Calculated properties

Crystal	Symmetry	Case	Theory	Remark	Result
cubic silicon carbide (SiC)	F-43m	Si-site N at the 30° C-core Shockley partial, Burgers vector 1/6⟨112⟩, line along ⟨110⟩, glide plane (111), core structure: glide set, with its core atoms paired along the line, one defect per 12.3 Å of line	dielectric-dependent r2SCAN hybrid on r2SCAN geometries	the same calculation in r2SCAN missed its lab check in Si	binding energy to the dislocation (positive if they attract, Fermi level at mid-gap, charge 0 at the core and +1 in the bulk) 1.34 eV
bare molybdenum (110) substrate	-	band of the umbrella of CH3 bonded to three Mo (mixed with the antisymmetric deformation of CH3 bonded to three Mo; one mode per cell) at the reacting site after the step GaMe3 → GaMe2* + Me*, cell area 1.1 nm²	rev-vdW-DF2	not checked against measurements; the product may have lower forms	infrared intensity (per cell, field normal to the surface) 8.7 km/mol
O vacancy near the interface of ZrO2/SiO2 on the (001) surface of Si	-	second SiO2/ZrO2 interface (3), 1.7 Å into the amorphous SiO2, at a site bonded to 2 Si	HSE06	one site in one model; one charge is only metastable; includes a wider rearrangement of the stack; not converged with the cell's size; this method missed its lab check; includes rebonding	mass-weighted displacement ΔQ between the charge states (+2/+1) 22.3 amu^½ Å
tetragonal titanium aluminide (TiAl)	P4/mmm	unsupported nanowire of diameter 1.14 nm with its axis along [110], made, Miller indices of the 4-atom cell, 18 atoms per periodic unit, composition Al9Ti9	r2SCAN	magnetic here, unlike the bulk, perhaps spuriously; another spin state competes	density of states at the Fermi level 0.442 states/(eV atom)
indium gallium oxide (amorphous, 1 In per 2 Ga)	-	In atom (with a share of the trapped electrons; neighbours O at 2.13, 2.14, 2.22 and 2.25 Å; H at 2.33 Å; nearest metal Ga at 2.62 Å; 1.63 Å from the defect) at an O vacancy holding one H (charge -1; as H on metal; the missing O was bonded to 2 In and 1 Ga; nearest metals In at 1.6 Å, Ga at 1.8 Å, In at 2.5 Å, Ga at 3.1 Å and Ga at 3.3 Å)	r2SCAN	a learned potential made the glass; metals trap two of the electrons, and in HSE06 such forms are almost never as stable as charge +1	gain of s electrons in the atom's sphere (relative to the same atom without the defect) 0.09
amorphous In2O3	-	O atom (bonded to 3 In; 3.68 Å from the defect) at interstitial H (charge -1; as a hydroxyl; nearest metals In at 2.5 Å, In at 2.7 Å, In at 2.9 Å, In at 2.9 Å and In at 3.1 Å)	r2SCAN	not checked against measurements; a learned potential made the glass; the structure isn't a minimum in HSE06; it may ionize in a larger cell; metals trap two of the electrons, and in HSE06 such forms are almost never as stable as charge +1; without the cell's charged background, about 0.2 eV higher per unit of positive charge; with the core hole its sign may differ	initial-state O 1s binding-energy shift (relative to its element's mean in the defect-free film) -0.24 eV; initial-state O 1s binding-energy shift (relative to the same atom without the defect) 0.17 eV
scission of surface-bound CCHCHCC into surface-bound CCHCHC and a carbon adatom on the Al/Ru termination of RuAl(110)	-	-	r2SCAN+rVV10//rev-vdW-DF2	the same calculation in rev-vdW-DF2 missed its lab check; the slab's lower magnetic state isn't used	activation barrier from the adsorbed reactant 1.09 eV
hexagonal ruthenium metal (Ru)	P63/mmc	decohesion at a (0001) layer of manganese atoms substituting for ruthenium, Mn areal density 3.95 nm⁻², i.e. 1 per 4 in-plane primitive cells, uncharged cell, interlayer spacing 2.13 Å at the cut	RPBE on rescaled r2SCAN geometries	the same calculation in r2SCAN missed its lab check	change in the relaxed work of separation per Mn atom (its segregation energy from the crystal to the new surface, negative if it embrittles) -0.27 eV; relative change in the relaxed work of separation (from the pure crystal's) -3.5 %
free-standing (100) slab of polar orthorhombic (Pca21) ZrO2 with 6 cation layers	-	c is the polar axis, 1×2 cell, bare, 1 Nb substituting Zr plus 1 N substituting O per 51 Å² cell, in the second cation layer	r2SCAN+rVV10	this method missed its lab check; the doped film is only metastable with the dopants in the middle	segregation energy from the film's middle (negative if favorable) -0.164 eV per Nb
reaction Cu(hfac)(cod)* + O* → Cu(hfac)* + cyclo[CH(O)CH2CH2CHCHCH2CH2CH]* on Cu(111)	-	cod: 1,5-cyclooctadiene, hfac: hexafluoroacetylacetonate	harmonic transition-state theory on RPBE//rev-vdW-DF2	the saddle is only one stage's, and another may be higher; the barrier may be far too high, as the path may not begin at the reactant's lowest pose; DFT didn't follow the whole path	log10 of the forward rate constant in s⁻¹ (200 °C, per site at unit coverages) -14.0; log10 of the forward rate constant in s⁻¹ (300 °C, per site at unit coverages) -9.5; log10 of the forward rate constant in s⁻¹ (400 °C, per site at unit coverages) -6.4; log10 of the backward rate constant in s⁻¹ (300 °C, per site at unit coverages) -10.1
β-silicon nitride	-	Ta at the Si position, chemical potentials referenced to the elemental phases	HSE06	a hybrid suits this metal reservoir poorly; not checked against measurements	formation energy with Fermi level in mid gap 2.61 eV; most stable charge with Fermi level in mid gap 1 e; formation energy with Fermi level at valence band top (charge +1) -0.27 eV; formation energy with Fermi level at valence band top (charge 0) 2.81 eV; formation energy with Fermi level at valence band top (charge -1) 7.11 eV; formation energy with Fermi level at valence band top (charge -3) 16.85 eV
monoclinic hafnia	P21/c	Zr at the Hf position neighboring Ca at the Hf position, charge -1, spin 1/2, about C1 symmetry, nucleus: O with 2 Hf at 2.04 to 2.12 Å, 1 O at 2.13 Å and 1 Ca at 2.36 Å, with the most spin	HSE06	this charge is never the stable one	isotropic ¹⁷O hyperfine coupling a -45.3 MHz; axial ¹⁷O hyperfine coupling b (A∥ = a + 2b) -98.3 MHz; quadrupole coupling eQVzz/h of ¹⁷O -10.8 MHz; field-gradient asymmetry η 0.27; net spin on the atom (in its Voronoi cell) 0.619 electrons; net s spin on the atom (in its PAW sphere) 0.010 electrons
NH3* + O* → NH2* + OH* over the Al/Cu-terminated (101) face of theta-CuAl2	-	-	optB88-vdW//rev-vdW-DF2	not checked against measurements	reaction energy (each species adsorbed separately) 0.46 eV
amorphous In-Zn oxide (In:Zn = 1:3)	-	Zn atom (with a share of the trapped electrons; neighbours O at 1.98, 2.06 and 2.07 Å; nearest metal Zn at 2.45 Å; 1.9 Å from the defect) at an O vacancy (charge 0; the missing O was bonded to 1 In and 3 Zn; nearest metals Zn at 1.8 Å, Zn at 1.9 Å, In at 2.2 Å, Zn at 2.8 Å and Zn at 3.4 Å)	r2SCAN	a learned potential made the glass	gain of s electrons in the atom's sphere (relative to the same atom without the defect) 0.05
a-InGaZnO4 surface at a coverage of 6.9 OH/nm²	-	gain peak (mostly the O-H stretch of OH bonded to Al and In) in the infrared difference spectrum (after less before, reacting groups only, field normal to the surface, 20 cm-1 line width) of the step O-H* + AlMe3 → O-AlMe2* + CH4, cell area 1.2 nm²	r2SCAN+rVV10	not checked against measurements; one small patch, and a learned potential made the glass; the product may have lower forms	infrared intensity gained (per cell, as that of one line of the same height) 19 km/mol
Ga(C2H5)3 + CH3SH → Ga(C2H5)2(CH3S) + C2H6 TS (protolysis, gas phase)	-	on the singlet potential energy surface	ωB97X-D3(BJ)	-	H-C distance (forming bond) 1.54 Å; H-C Mayer bond order (forming bond) 0.27
V_N defect in the interface region of Si3N4 on GaN(1-100)	-	1.3 Å from interface 2 in a-Si3N4, coordinated by 3 Si	r2SCAN	one site in one model; one charge is only metastable; not converged with the cell's size; the same calculation in HSE06 missed its lab check	transition level above valence band of GaN (+1/0) 3.42 eV; transition level above valence band of GaN (+1/-1) 3.15 eV; transition level above valence band of GaN (0/-1) 2.89 eV
amorphous 2:1:2 indium-gallium-zinc oxide	-	In atom (with a share of the trapped electrons; neighbours O at 2.06, 2.22, 2.22 and 2.25 Å; nearest metal In at 2.84 Å; 2.06 Å from the defect) at an O vacancy with one H 2.9 Å away (charge -1; as H on metal; the missing O was bonded to 2 Ga and 1 Zn; the metals nearest to the vacant site are In at 2.1 Å, In at 2.1 Å, Zn at 2.2 Å, Zn at 3.3 Å and Ga at 3.4 Å)	HSE06 ΔSCF on r2SCAN geometries	not checked against measurements; a learned potential made the glass; it may ionize in a larger cell; metals trap two of the electrons, and in HSE06 such forms are almost never as stable as charge +1; includes a lasting rearrangement of the glass; without the cell's charged background, about 0.2 eV higher per unit of positive charge	core-level In 3d binding-energy shift (relative to its element's mean in the defect-free film) -0.52 eV
bare (110) face of GaAs	-	surface As atom (bonded to 3 Ga, and to Cl of the adsorbate; 0.4 Å below the adsorbate-free surface's top heavy atom) beside reacted Cl2 (split into Cl (on As) and Cl (on Ga)), surface coverage 0.74 nm⁻²	HSE06 ΔSCF on r2SCAN+rVV10 geometries	its lab check passed, but had no case like this; its calibration, in a metal, may not carry over; other products may be lower	core-level As 3d5/2 binding energy (from the vacuum level of the adsorbate-free surface, calibrated to one measured line) 46.97 eV
rhodium interstitial in amorphous Si4O5N2	-	cell average, taking the minimum-energy configuration from each cell	DD-PBE0 on r2SCAN geometries	not checked against measurements; a learned potential made the glass	transition level above valence band (+1/0) 3.13 eV; transition level above valence band (0/-1) 4.82 eV
wurtzite aluminum nitride	-	Al vacancy neighboring Zn at the Al position, charge -1, spin 3/2, about Cs symmetry, nucleus: N with 3 Al at 1.84 Å, 3.24 Å from the atom with the most spin	r2SCAN on HSE06 geometries	-	quadrupole coupling eQVzz/h of ¹⁴N 2.15 MHz; net spin on the atom (in its Voronoi cell) 0.366 electrons
α-cristobalite SiO2(101) slab terminated with Cl at an areal density of 4.9 nm⁻²	-	etch step (*O)3SiCl + HF(g) + HF(g) → (*O)2SiClF + *OH + HF(g) (HF breaking the Si-O back bond, with a second HF as the proton's relay), 1.63 nm² surface cell	r2SCAN+rVV10	-	highest occupied level of the slab (before the step, relative to vacuum) -8.57 eV; lowest unoccupied level of the slab (before the step, relative to vacuum) -1.77 eV; highest occupied level of the slab (after the step, with any gaseous product gone, relative to vacuum) -8.39 eV; lowest unoccupied level of the slab (after the step, with any gaseous product gone, relative to vacuum) -1.71 eV
one F atom replacing one O atom in amorphous Ga-Zn oxide (Ga:Zn atomic ratio 1:2)	-	at the oxygen site with four zinc nearest neighbours at 1.96, 1.97, 1.99 and 2.00 Å prior to defect formation	r2SCAN	a learned potential made the glass; not checked against measurements; one site in one model	Fermi level, counted upwards from the conduction band minimum, at which the ion takes two electrons and parts into a neutral O vacancy and a distant ion (charge +1) 0.53 eV
polar o-ZrO2 co-doped with cation-site Ta (6.25%) and anion-site N (3.12%)	-	fully relaxed, one Zr30Ta2O62N2 SQS, uniform switching through the tetragonal P4_2/nmc structure	LDA	the same calculation in r2SCAN+rVV10 missed its lab check; real films switch at far lower fields	intrinsic coercive field from the path's steepest slope (forward) 10.6 MV/cm; intrinsic coercive field from the path's steepest slope (backward) 11.5 MV/cm
amorphous 1:3:6 indium-gallium-zinc oxide	-	Zn atom (bonded to 4 O; 3.51 Å from the defect) at interstitial H (charge -1; as H on metal; nearest metals Ga at 1.6 Å, Ga at 2.0 Å, Ga at 2.9 Å, In at 3.0 Å and Zn at 3.3 Å)	r2SCAN	such values missed their lab check; a learned potential made the glass; usually not the lowest form at this charge	quadrupole coupling C_Q of ⁶⁷Zn 26.3 MHz; field-gradient asymmetry η 0.41
indium gallium oxide (amorphous, 1 In per 1 Ga)	-	O atom (bonded to 2 In and 1 Ga at 1.81 to 2.17 Å), defect-free, melt-quenched sample 8	LAK on r2SCAN geometries	such values missed their lab check; a learned potential made the glass; the sign means little, as η is near 1	quadrupole coupling C_Q of ¹⁷O 2.43 MHz
polar orthorhombic (Pca21) Hf0.5Zr0.5O2 with Pr on 6.25% of the cation sites and compensating vacancies on 1.56% of the O sites	-	stress-free, one quasi-random Hf15Zr15Pr2O63 cell, uniform polarization reversal through the tetragonal structure	r2SCAN+rVV10	the tetragonal structure is distorted	mean travel of the anions relative to the cations 0.529 Å; effective charge of an anion over its travel -1.96 e
zinc blende ZnTe	-	H interstitial defect, charge -1, C2v symmetry, local vibrational mode: the 3rd highest of 4, a bend or wag of H across its bonds to Zn and Zn	r2SCAN	-	harmonic wavenumber 679 cm-1; harmonic wavenumber (64-site cell, one k-point) 690 cm-1; harmonic wavenumber (D in place of the defect's H) 482 cm-1
BH2F* dissociation to BH2* + F* at the (100) surface of rhodium	-	-	rev-vdW-DF2	not checked against measurements	reaction energy (each species adsorbed separately) -1.40 eV
the reaction SiBr2* → SiBr* + Br* on Si-terminated HfSi(210) (axes b < c < a)	-	-	rev-vdW-DF2	not checked against measurements	reaction energy (each species adsorbed separately) -0.21 eV
amorphous In-Zn oxide (In:Zn = 5:1)	-	O atom (bonded to 4 In; 3.35 Å from the defect) at an O vacancy (charge +2; the missing O was bonded to 3 In; nearest metals In at 2.5 Å, In at 2.6 Å, In at 2.6 Å, In at 3.4 Å and In at 3.4 Å)	r2SCAN	not checked against measurements; a learned potential made the glass; without the cell's charged background, about 0.2 eV higher per unit of positive charge; with the core hole its sign may differ	initial-state O 1s binding-energy shift (relative to its element's mean in the defect-free film) 0.26 eV; initial-state O 1s binding-energy shift (relative to the same atom without the defect) 0.31 eV
zinc blende BeO with Mg on 33.3% of the cation sites	-	stress-free, one quasi-random Be32Mg16O48 cell	r2SCAN+rVV10	the same calculation in HSE06 missed its lab check	computed band gap (counting any defect levels) 6.0 eV